Calculated properties

Task: estimate the PET-OMat-S (machine-learned potential) result for a neutral native sulfur interstitial (S_i) in monoclinic In2Ga3P3S3 (Pm) (33-atom supercell, elemental reference states).
Answer: E_f 0.81 eV

Q: What does GGA-PBEsol give for a neutral hydrogen interstitial (H_i) in cubic Sc3InS (Pm-3m) (40-atom supercell, elemental reference states)?
A: The E_f is -0.14 eV.

Task: estimate the r2SCAN+D3(BJ) result for a neutral titanium antisite on the niobium site (Ti_Nb) (site 2 of 2) in tetragonal TiNb (I4/mmm) (32-atom cell, Ti-rich growth conditions).
Answer: E_f 0.11 eV

Task: estimate the HSE06 hybrid DFT result for a neutral niobium antisite on the palladium site (Nb_Pd) (site 5 of 5) in tetragonal NbPd14Ag (P4/mmm) (32-atom supercell, elemental reference states) (remark: doubtful: it includes the strain energy of another functional's geometry).
Answer: E_f -2.17 eV

Q: What does r2SCAN meta-GGA give for a neutral Se vacancy (site 4 of 4) in BaGe3Se4 (Pm) (32-atom cell, from the pure elements)?
A: The E_f is 2.50 eV.

Task: estimate the r2SCAN meta-GGA result for a neutral vacant sulfur site (Va_S) (site 6 of 8) in monoclinic ordered Hf0.25Zr0.5Ti0.25S2 (Cm) (24-atom supercell, elemental reference states) (remark: doubtful: it includes the strain energy of another functional's geometry).
Answer: E_f 3.86 eV

Task: estimate the PET-OMat-S (machine-learned potential) result for a neutral Ga-on-P antisite (site 1 of 6) in InGa3Al2P6 (Pmm2) (24-atom cell, from the pure elements).
Answer: E_f 2.51 eV

Q: What does r2SCAN meta-GGA give for a neutral vacant arsenic site (Va_As) in rhombohedral NaZr2AsTe2 (R-3m) (24-atom supercell, elemental reference states)?
A: The E_f is 4.31 eV.

Q: What does r2SCAN+rVV10 give for a neutral vacant silicon site (Va_Si) (next to 2 Co, 2 Fe and 1 Si) in tetragonal Y2FeCo3Si4 (P-4m2) (40-atom supercell, elemental reference states) (remark: doubtful)?
A: The E_f is 3.36 eV.

Q: What does PET-OMAD-S (machine-learned potential) give for a neutral Ge-on-Pb antisite in PbGe2Br6 (R-3m) (36-atom cell, from the pure elements) (remark: doubtful: it includes the strain energy of another functional's geometry)?
A: The E_f is 0.86 eV.

Q: What does r2SCAN meta-GGA give for a neutral Zn-on-Y antisite in YRhZn (P31m) (27-atom cell, from the pure elements)?
A: The E_f is 1.91 eV.

Task: estimate the HSE06 hybrid DFT result for a neutral vacant silicon site (Va_Si) (site 13 of 14) in monoclinic ordered Sn0.0625Ge0.0625Si0.875 (Cm) (48-atom supercell, elemental reference states) (remark: doubtful: it includes the strain energy of another functional's geometry).
Answer: E_f 4.00 eV